Simulation summary

compound & symmetry & case & method & remark & result \\
\hline
cubic MoAl & Fd$\bar{3}$m & (110) facet, t$_{film}$ = 8.7 Å & PBEsol & - & near-Fermi-level density of states (DOS, window half-width ≈ 0.2 eV) 0.639 states/eV per atom \\
orthorhombic GeO & Imm2 & 2D sheet, 4 monolayers & HSE06 & - & effective mass of electrons 0.62 m0 \\
hexagonal MgScGa & P$\bar{6}$2m & (10$\bar{1}$0) facet, t$_{film}$ = 6.0 Å & HSE06 & - & work function Φ 3.00 eV \\
Mg4IrPtAl2 & P-6m2 & - & LDA & - & near-Fermi-level density of states (DOS, window half-width ≈ 0.4 eV) 0.439 states/eV per atom \\
rhombohedral PdSnF$_6$ & R$\bar{3}$ & indium-on-tin substitution (InSn), 1 out of 4 & PBEsol & - & near-Fermi-level density of states (DOS, window half-width ≈ 0.4 eV) 0.511 states/eV per atom \\
monoclinic BaTi$_2$AlO$_6$ & Cm & - & PBEsol+DMFT & - & long-time d-shell moment in the paramagnet (maximum over sites) 0.983 μB; largest unscreened (instantaneous) d-shell local moment 1.386 μB \\
orthorhombic CsAc$_2$F$_7$ & Cmmm & (100) facet, t$_{film}$ = 3.9 Å & r2SCAN & - & ionization energy 7.90 eV \\
tetragonal MgCu$_2$GeSe$_4$ & I$\bar{4}$2m & (100) facet, t$_{film}$ = 5.7 Å & PBEsol & - & E$_{vac}$ − E$_{CBM}$ 3.67 eV \\
tetragonal SrAu$_5$Ga & I$\bar{4}$m2 & (100) facet, t$_{film}$ = 7.1 Å & HSE06 & - & calculated band gap E$_g$ 0.00 eV \\
triclinic BaCuSbSe$_3$ & P$\bar{1}$ & tin-on-antimony substitution (SnSb), 1 out of 6 & OFR2 & doubtful: it includes the strain energy of another functional's geometry & energy of substitution -0.25 eV \\
cubic Co$_4$InS$_8$ & F$\bar{4}$3m & (001) facet, t$_{film}$ = 14.4 Å & HSE06 & - & calculated band gap E$_g$ 0.00 eV \\
Ca5Ir3O12 & P-62m & Er substituting for Ca (6-fold site), 1 in 10 & r2SCAN & - & near-Fermi-level density of states (DOS, window half-width ≈ 0.4 eV) 0.270 states/eV per atom; spin polarization P close to the Fermi level -76.25 %; maximum local spin moment 2.932 μB \\
orthorhombic In$_3$P$_2$Sb & Cmc2$_1$ & (110) facet, t$_{film}$ = 12.7 Å & HISS+SOC & - & E$_{vac}$ − E$_{CBM}$ 3.76 eV \\
ZrRhCuIn & F-43m & - & r2SCAN & - & unit cell dimension a 6.450 Å; D$_{calc}$ 9.220 g cm⁻³; average nearest-neighbor distance ⟨d$_{NN}$⟩ 2.793 Å; shortest interatomic distance d$_{min}$ 2.793 Å \\
trigonal BaLaPd$_2$Sb$_2$ & P$\bar{3}$m1 & lead-on-antimony substitution (PbSb), 1 out of 8 & r2SCAN & doubtful & energy of substitution 1.42 eV \\
monoclinic CdGePAs & Cc & - & HSE06 & - & formation energy -0.16 eV/atom \\